Q: What does BEEF-vdW give for NiRu$_3$Cu$_8$ (space group P$\bar{3}$m1)?
A: The energy of formation is 0.14 eV per atom.

Task: estimate the B1WC result for 3R-MoS2 (space group R3m) (-0.8% biaxial strain in the (0001) plane).
Answer: theoretical smallest direct gap 2.582 eV

Task: estimate the hybrid DFT (HSE06) result for CaLa$_2$Ir (space group R3m) (at 6 GPa).
Answer: volume 31.7 Å³ per atom

Q: What does HSEsol give for NbTi$_2$AlB (space group P4/mmm)?
A: The theoretical band gap is 0.00 eV.

Q: What does rev-vdW-DF2 give for MnCoNi$_4$ (space group Pmm2)?
A: The density of states within about 0.4 eV of the Fermi level is 1.411 states/eV per atom, the spin polarisation near the Fermi level is -30.66 % and the largest spin moment on one atom is 3.052 μB.

Q: What does DFT (PBEsol) give for WIr$_2$Cu (space group I4/mmm)?
A: The elastic Debye temperature is 371.0 K.

Task: estimate the DFT (PBEsol) result for Re$_3$Si$_4$ (space group I4/mmm) (remark: without LO-TO splitting).
Answer: top optical phonon 432 cm⁻¹

Q: What does GFN1-xTB (tight binding) give for SiGe$_4$C (space group P3m1)?
A: The lowest optical phonon at the zone centre (negative if imaginary) is 47.78 cm⁻¹.